When a thin film exposing the (101̄1) face of Ga2 La1 (about 9 Å thick, with Pd for the outermost Ga) is calculated with PBE, the density of electronic states g(E) within roughly 0.2 eV on either side of the Fermi level is 0.829 states/eV per atom.
When a neutral As vacancy in BiAs in R3m (32-atom cell, As-rich) is calculated with PBEsol, the energy of formation is 1.2 eV.
We ran PBEsol on a neutral missing In atom (v_In) (site 2 of 2) in Al1 In2 P3 in P3m1, No. 156 (24-atom cell, from the pure elements) (remark: doubtful) and found that its energy of formation is 4.0 eV.
When a neutral missing Ti atom (v_Ti) in C1 N1 Ta1 Ti1 in P4/mmm, No. 123 (32-atom cell, from the pure elements) is calculated with AM05 (remark: doubtful: it includes the strain energy of another functional's geometry), the energy of formation is 5.0 eV.
We ran vdW-DF-cx on a nanosheet of boron nitride in P6̄m2, No. 187 (2 layers) and found that its energy of cleavage is 0.4 J/m².
We ran r2SCAN+D4 on NaLi2Ga3S3Se3 in P31m (remark: doubtful) and found that its orientationally averaged effective hole mass (harmonic average) is 0.539 m_e.
We ran PBEsol on Cr1 Hf1 N3 Ta1 (010) in Imm2, No. 44 (6.5 Å film) and found that its specific surface energy is 1.4 J/m².
When the neutral C self-interstitial (Cᵢ) in C2 Si1 Ti1 in R3m, No. 160 (28-atom cell, from the pure elements) is calculated with rev-vdW-DF2 (remark: doubtful: it includes the strain energy of another functional's geometry), the energy of formation is 2.6 eV.
We ran PBE on W on the Mo site (W_Mo) in Hf1 Mo1 N2 in P6̄m2, No. 187 (1 in 9) and found that its density of electronic states g(E) within roughly 0.4 eV on either side of the Fermi level is 0.510 states/eV per atom.
We ran PBE on a thin film exposing the (100) face of Ga3 Zr1 (about 10 Å thick, with Cd for the outermost Ga) and found that its electron work function is 4.1 eV.
We ran AM05 on the (110) surface of VNiSi in F-43m (5.7 Å film) and found that its magnetic moment is 0.1 μ_B/atom.
When Bi1 Li2 S4 Sc1 (010) in C2/m, No. 12 (5.7 Å film) is calculated with SCAN, the electron affinity (EA) is 4.4 eV.